Simulation summary

## Ag2PuCl6 (C2/m)
PET-OMat-S (machine-learned potential) results
formation energy per atom: -1.36 eV atom⁻¹